{"compound": "YSc2Ga2N5", "space_group": "I4/mmm, No. 139", "method": "PBEsol", "volume [Å³/atom]": 11.4}
{"compound": "MgSc2Se2Te2", "space_group": "C2, No. 5", "method": "PET-MAD-S 1.6 (machine-learned potential)", "formation energy [eV/atom]": -1.36}